Computed values

[DFT-PBEsol] NbRu2Pt (Fm-3m): volume per atom = 14.9 A^3/atom
[DFT-r2SCAN] HfTiS4 (P-4m2): volume per atom = 19.4 A^3/atom
[DFT-r2SCAN] Sn6PbSi3 (Cm), -4.5% uniaxial strain along [100]: volume per atom = 29.9 A^3/atom
[PET-MAD-S 1.6 (machine-learned potential)] Zn3S2Se (P3m1): volume per atom = 20.6 A^3/atom